First-principles data

With HSE06 hybrid DFT, we obtain for Mg4SnTe2 [P3m1] a calculated minimum direct energy gap of 1.21 eV.
Calculations on CsLiMnO₃ [Cmcm] with r2SCAN+U yield a volume of 14.2 Å3/atom.
Calculations on AgNiF3 [Imm2] with r2SCAN+U yield a D_calc of 5.89 g/cm^3 and a ΔE vs. competing phases of 9 meV/atom.
With an optimally tuned hybrid (PBE-based), we obtain for LiGaS₂ (lithium thiogallate) [I4̄2d] a tuned short-range Fock exchange fraction α of 32.8 % and a WF spread Ω for the orbital used to tune the hybrid of 1.85 Å².
With r2SCAN+rVV10, we obtain for kesterite-type Cu₂ZnSiTe₄ a volume of 26.2 Å3/atom.
Calculations on double perovskite lanthanum cobalt manganite [P2₁/c] with HSE06 hybrid DFT yield a calculated bandgap energy of 2.68 eV.
With r2SCAN+U+rVV10, we obtain for FeO(OH)·H₂O [P2₁] a formation energy per atom of -1.28 eV per atom. In experiments on Fe(OH)3 (phase not stated), the formation enthalpy is -823 kJ/mol (298 K, precipitate).
Calculations on LiMn₂FeO₄ [I4̄2m] with r2SCAN meta-GGA yield a D_calc of 4.16 g/cm^3 and a cohesive energy E_c of 4.93 eV per atom.
Calculations on Ba3PBr3 [P21/m] with r2SCAN meta-GGA yield a formation energy per atom of -2.13 eV per atom.
Calculations on GdPt8 [R-3m] with DFT (PBE) yield a maximum magnetic moment on an individual atom of 6.91 μ_B, a μ_0M of 0.49 T, an abs((N_↑ − N_↓)/(N_↑ + N_↓)) at E_F of 1 % and an energy by which FM order is favored over the best competing order of 1 meV per magnetic atom.
With r2SCAN meta-GGA, we obtain for Cs₂Ti₂Sb₂O [C2/m] a calculated bandgap energy of 0.00 eV.
Calculations on Mn2FeTaO6 [R3] with r2SCAN meta-GGA yield a formation energy per atom of -2.29 eV per atom.
Calculations on ordered Zr₂.₅Ti₀.₅O [Pmm2] with DFT (PBEsol) yield a D_calc of 6.73 g/cm^3 and a N(E_F) of 0.51 per eV per atom.
Calculations on ordered In₀.₅Ga₀.₅Se [Pm] with GW (G0W0@r2SCAN) yield a calculated bandgap energy of 1.74 eV.
With GW (G0W0@r2SCAN), we obtain for ordered Ba₁.₅Sr₀.₅CaWO₆ [P1] a calculated bandgap energy of 4.86 eV.
With r2SCAN+D4, we obtain for LuF₃ (lutetium fluoride) [Pnma] a volume of 12.0 Å3/atom.